Simulation summary

Crystal, System, Theory, Remark, Result
Cr(acac)3 adsorbed on α-cristobalite SiO2(101) with 4.9 single silanols per nm², "coverage 0.61 per nm², intact", r²SCAN+rVV10, -, Bader net charge on the adsorbed molecule or its fragments 0.07 e; adsorption-induced vacuum level shift -0.79 eV; modulus of the adsorbate's Hirshfeld-projected spin magnetic moment 3.01 Bohr magnetons
reactant complex of the gas-phase reaction HfCpCl3 + Si(OH)3(Si(OH)3) → Hf(Si(OH)3)CpCl2 + SiCl(OH)3, "singlet; second reactant: a molecular model of an oxygen vacancy, which is an Si-Si bond; surface modeled: silica", PBE0-D3(BJ)//ωB97X-D3(BJ), not checked against measurements, enthalpy change from the free reactants at 298 K -94.7 kJ mol⁻¹
underdense amorphous InGaZnO4 of density 4.75 g/cm³, "O atom (bonded to 2 In and 1 Zn; 2.85 Å from the defect) at interstitial H (charge +1; as a hydroxyl; nearest metals Ga at 2.6 Å, In at 2.8 Å, Ga at 2.9 Å, Zn at 3.0 Å and Zn at 3.4 Å)", DFT-r2SCAN, "not checked against measurements; a learned potential made the glass; without the cell's charged background, about 0.2 eV higher per unit of positive charge; with the core hole its sign may differ", "initial-state ΔBE(O 1s) vs. the O mean in the defect-free film -0.29 eV; initial-state contribution to the O 1s binding energy shift, referenced to the same atom with no defect present 0.13 eV"
surface dissociation step NHNH(ad) → 2 NH(ad) on rhodium(111), -, harmonic transition-state theory on optB88-vdW//rev-vdW-DF2, the same calculation in rev-vdW-DF2 missed its lab check on barriers, "log10 k_f(200 °C) in s⁻¹ 5.0; log10 k_f(300 °C) in s⁻¹ 6.4; log10 k_f(400 °C) in s⁻¹ 7.4; log₁₀(k_−1/s⁻¹), reverse step, per site with θ = 1 for each reacting adsorbate, T = 300 °C -8.5; log10 of the reactive sticking coefficient at 300 °C 0.0"
gaseous RhOBr⁺, "quartet, cation of: bromooxorhodium", B2GP-PLYP-D3(BJ)//ωB97X-D3(BJ), "the doublet is spin-contaminated, so the true gap may differ much; a ground state's spin is unsure", electronic energy difference E(doublet) − E(quartet) 0.15 eV
gaseous PCl2(OSiMe3), name: dichloro(trimethylsiloxy)phosphine, B2GP-PLYP-D3(BJ)//ωB97X-D3(BJ), not checked against measurements, VIE 9.72 eV; adiabatic ionization energy 8.76 eV; adiabatic electron affinity 0.94 eV; vertical photodetachment energy of the anion 3.12 eV
Ge-alloyed polar Pca2₁ Hf0.5Zr0.5O2 with Ge on 6.25% of cation sites, "clamped to the polar phase's (111) plane at 0% biaxial strain, in its own lowest orientation, one quasi-random Hf15Zr15Ge2O64 cell", DFT-PBEsol, not checked against measurements, calculated bandgap energy (counting any defect levels) 3.75 eV
F_O defect in a-In-Ga-Zn-O with a cation ratio of In:Ga:Zn = 3:2:1, "at an O site originally bonded to Ga at 1.91 Å, In at 2.17 Å, In at 2.21 Å, Zn at 2.24 Å", HISS, a learned potential made the glass; not checked against measurements; one site in one model, "ΔE for filling V_O with ½F2 (q = 0 → +1, E_F = E_CBM, negative if favorable) -4.96 eV; ΔE for filling V_O with ½F2 (q = +2 → +1, E_F = E_CBM, negative if favorable) -4.85 eV"
reaction in water in which HO2⁻ retains its O–O bond while cleaving the Si–Ge bond of a Si(GeH3)(OH)2-GeH3 cluster used to model SiGe, "3 further explicit waters, etchant at 1 mol/L, associative path", ωB97M-V/C-PCM//B3LYP-D4, this method missed its lab check, "free energy of the pre-reaction complex with respect to the isolated reactants at 25 °C -22.8 kJ mol⁻¹; Gibbs free energy of the first transition state (Si-O bond formation) relative to the separated reactants at 25 °C 9.3 kJ mol⁻¹; Gibbs free energy at 25 °C of adduct intermediate Int1 referenced to the infinitely separated reactants -24.7 kJ mol⁻¹; G_rel(TS2) at 25 °C (Si–Ge bond rupture, isolated reactants = 0) -14.6 kJ mol⁻¹; ΔG(separated reactants → Int2) at 25 °C, with the bond cleaved and a new substituent on the central atom -35.4 kJ mol⁻¹; relative Gibbs energy of the third transition state (hydrogen transfer, 25 °C, separated reactants = 0) -20.7 kJ mol⁻¹"
gas-phase reaction Hf(NMe2)3(NEtMe) → Hf(NHMe)(NMe2)3 + C2H4, -, PBE0-D3(BJ), not checked against measurements, one-step enthalpic barrier at 298 K 270.6 kJ mol⁻¹; single-step entropy of the transition state relative to the reactants at 298 K and 1 bar -1 J/(mol K)
"bare Mo(110) surface versus a methylated amorphous SiO2 surface used to model SiOCH, with 2.8 Si-CH3 and 1.4 OH per nm²", "initial uptake of bis(ethylcyclopentadienyl)ruthenium after the inhibitor 3-hexyne (100 Pa; a layer with a one-molecule gap in each cell wherever it stays), precursor at 10 Pa", transition-state theory on optB88-vdW//r²SCAN+rVV10 (no better than guessing on published processes), "r2SCAN+rVV10 missed its lab check on sticking probabilities; first steps on ideal surfaces, not a film's selectivity; one patch of a glass that a learned potential made; the limits are for a further step that takes 1 s or no time; the slab may have a lower form; this approach missed its lab check on selectivity; uptake on Mo(110) is rough; uptake on SiOCH may be too high", "lower bound on log10 of the ratio of uptake rates, Mo(110) to SiOCH, at 150 °C 12.3; upper limit of the common logarithm of the uptake rate on Mo(110) divided by that on SiOCH, 150 °C 16.0"
the gas-phase reaction Sn(hmds)2 + NH3 → Sn(NH2)(hmds) + SiMe3(NHSiMe3), hmds: bis(trimethylsilyl)amido, ωB97M-V//PBE0-D3(BJ), not checked against measurements, "enthalpy change of the reaction at 298 K 2.4 kJ mol⁻¹; ΔG (298 K, 1 bar) -23 kJ mol⁻¹; ΔG (500 K, 1 bar) -41 kJ mol⁻¹; ΔG (700 K, 1 bar) -59 kJ mol⁻¹"
gaseous ScBr2(NH2), name: amidodibromoscandium, binary-encounter-Bethe (BEB) theory on Hartree-Fock orbitals with an ωB97M-V threshold, not checked against measurements; Hartree-Fock's electronic state may differ from DFT's, total cross section for ionization by electron impact at 100 eV 13.1 Å²; total cross section for ionization by electron impact at 200 eV 10.0 Å²; total cross section for ionization by electron impact at 500 eV 5.75 Å²; total cross section for ionization by electron impact at 1000 eV 3.45 Å²
gaseous SiH(OH)⁺, "doublet, cation of: hydrido(hydroxo)silicon", ωB97X-D3(BJ), -, zero-point energy E_ZP 0.547 eV
Zr2Al2O7 (amorphous), "reaction Zr-O + HF → Zr-F + H-O of one molecule with one Zr-O bond, at one 2.28 Å bond picked as typical, with the attacked Zr bonded to 8 O, and the leaving O to 2 Al and 2 Zr at angles of 99°, 102° and 135° to the bond, in the product", r²SCAN+rVV10, a learned potential made the glass; other bonds change too; the molecule falls apart with no barrier; the attacked bond doesn't fully break, partial charge of the attacked zirconium from Bader analysis 2.68 e; partial charge (Bader) on the leaving O -1.48 e; Bader effective charge of the F atom originating from the molecule -0.78 e; Bader charge q(H) of the transferred atom 0.64 e
Ge–H bond oxidation in Ge(GeH3)3-H (germanium cluster model) by aqueous peracetic acid (PAA), "3 further explicit waters, etchant at 1 mol/L, one-step oxidation", PBE0-D3(BJ)/SMD//B3LYP-D4, "this method missed its lab check; the change with temperature is unreliable; B3LYP-D4 and ωB97M-V disagree, so the saddle may be misplaced; ωB97M-V's barriers for Ge and SiGe are far above those from measured etch rates", "log₁₀(k_TST/s⁻¹) per bond (80 °C, [etchant] = 1 M) -1.7"